First-principles data

Crystal; Space group; Theory; Remark; Energy of mixing from ZrTe5 and SnTe5 in the Cmcm structure [meV/atom]
ZrSnTe10; Amm2; r2SCAN+rVV10; doubtful: the cell and its end members may not have kept one structure; 14.84